First-principles data

Formula & Space group & System & Functional & Remark & Electron affinity [eV] \\
\hline
Cs2 Sn1 Te4 Zn2 & C2/m & (0 1 0)-oriented surface, 4.5 Å film & vdW-DF3-opt1 & - & 3.1 \\
Fe2P2O7 & P21/c & (010) surface, 14.7 Å film & r²SCAN+rVV10 & - & 3.5 \\
Ga6Te4SeS & - & sheet & r²SCAN+D4 & doubtful & 3.6 \\
BiGaO3 & R-3 & (11-20) surface, 7.8 Å film & r²SCAN & - & 3.1 \\